First-principles data

Crystal  Space group  Case  Theory  Remark  Result
ordered CdSe0.2Te0.8  I-4m2  P on the Te site (P_Te) (site 2 of 2), 1/12 substitution  DFT (r2SCAN)  -  unit cell dimension a 4.535 Å; c lattice constant 32.21 Å; average nearest-neighbor distance at the 4-coordinate dopant site 2.512 Å; relative change in volume per atom -2.242 %
(100) Y3GeTe2 surface  Immm  6.3 Å slab  HISS  -  electronic DOS in a window of about ±0.2 eV centered on the Fermi energy 0.458 states/eV per atom
(100) Al2GaAs3 surface  Pmn21  8.0 Å slab  DFT (PBEsol)  -  ionization potential 5.3 eV
ordered W0.75Mo0.25Se0.5Te1.5  P3m1  neutral He interstitial defect (He_i), 36 atoms per supercell, pure elements as reference  LAK  doubtful: it includes the strain energy of another functional's geometry  defect formation enthalpy ΔHf 0.8 eV
ScHfIr2  P4/mmm  (110) surface, 11.0 Å film  HISS  doubtful: it includes the strain energy of another functional's geometry  surface energy γ 2.3 J/m^2
Zr5Ru4Cu  P4/mmm  (110) surface, 4.6 Å film  MACE-MPA-0 (machine-learned potential)  -  surface energy γ 1.6 J/m^2
CoIrTi6  I4/mmm  -  PBEsol+DMFT  -  calculated band gap 0.0 eV
Mo7CuN8  P3m1  two widely spaced dopants  SevenNet-l3i5 (machine-learned potential)  -  pairwise interaction energy ΔE_int (positive = repulsive) -0.068 eV
NbTaCN  P63mc  neutral C-site vacancy (V_C), supercell of 32 atoms  DFT (PBEsol)  -  electronic DOS in a window of about ±0.4 eV centered on the Fermi energy 0.329 states/eV per atom
Hf2Ti3C2N3  R-3m  neutral H interstitial defect (H_i), supercell of 40 atoms  r2SCAN+SOC  -  electronic DOS in a window of about ±0.4 eV centered on the Fermi energy 0.312 states/eV per atom
LiO8  P-1  Na substituting for Li, 1 in 4  optB88-vdW  -  electronic DOS in a window of about ±0.4 eV centered on the Fermi energy 0.312 states/eV per atom
(001) CdRb2F4 surface  I4/mmm  13.8 Å slab  PBEsol+D3  -  calculated direct band gap 4.586 eV